DFT results

In2TeSe (space group R3m), sheet, 1 layer
functional: PBE+D3(BJ)
remark: doubtful
E_vac − E_CBM: 4.42 eV

famatinite Cu3SbS4 (space group I-42m), Pd substituting for Cu (site 1 of 2), 1 in 12
functional: DFT (r2SCAN)
electronic DOS in a window of about ±0.4 eV centered on the Fermi energy: 0.329 states/eV per atom

orthorhombic AlBSbP (space group No. 24)
functional: hybrid DFT (HSE06)
calculated Eg: 0.85 eV

rhombohedral PbSiAsSb (space group No. 160)
functional: rev-vdW-DF2
cell volume per atom: 33.6 A^3/atom

tetragonal La2ReO5 (space group No. 85), neutral point defect V_O (site 3 of 4), cell size N_atoms = 32
functional: DFT-PBEsol
remark: doubtful
calculated width of the largest electronic gap close to EF: 0.684 eV

(11-20)-oriented rhombohedral In2GaAl2Sb5 surface (space group No. 160), 4.5 Å thin film
functional: DFT-PBE
mean NN distance: 2.704 angstrom
slab thickness d between the centres of the outermost atoms: 3.161 angstrom
shortest nearest-neighbor distance: 2.642 angstrom

monoclinic Sb4SSe2Te3 (space group No. 8), isolated sheet, 1L
functional: PET-MAD-S 1.6+D3(BJ) (machine-learned potential)
cleavage energy: 0.33 J/m^2

orthorhombic BaBr2 (space group Pnma), (001) surface, 14.8 Å film
functional: DFT (r2SCAN)
mean NN distance: 3.242 angstrom
slab thickness d between the centres of the outermost atoms: 13.48 angstrom
shortest nearest-neighbor distance: 3.197 angstrom